{"formula": "NaBa₂Cu₃S₅", "sg": "C2/m, monoclinic", "xc": "LDA", "formation enthalpy [eV/atom]": -1.11}
{"formula": "defect chalcopyrite ZnGa₂S₄", "xc": "r2SCAN+rVV10", "cohesive energy [eV/atom]": 3.76}